| Compound | Symmetry | Method | Result |
|---|---|---|---|
| Al₂SiCN₂ | Imm2 | r²SCAN | hole effective mass in the heaviest direction 7.57 m₀; energy separation between the highest and second-highest valence bands at the VBM k-point 1.17 eV; minimum same-k energy spacing from the lowest conduction band to the next near the conduction band minimum 2.67 eV; smallest energy separation to the next band among states near the valence band maximum 0.26 eV |
| KReP2 | P63/mmc | r²SCAN+rVV10 | formation energy from the elements -0.39 eV atom⁻¹ |
| MgInSiSe₃ | P3̄1m | r²SCAN+rVV10 | calculated minimum direct band gap 1.99 eV |
| KNaCu₄S₄ | P2/m | r²SCAN, from the optical spectrum | ħω_p (Drude) 3.00 eV |
| Nb₂BAs | R3m | r²SCAN | formation energy from the elements -0.76 eV atom⁻¹ |
| K₃AuTe₂ | R3̄c | HSE06 | calculated minimum direct band gap 3.20 eV |
| Rh6CdAs4 | P-6m2 | r²SCAN | mass per unit volume 10.17 g/cm³; decomposition energy (negative if stable) 14 meV/atom; atomization energy per atom 4.59 eV atom⁻¹; N(EF) 0.39 per eV per atom |
| OsHg₃ | Pm3̄m | r²SCAN | atomic volume 18.6 A^3/atom |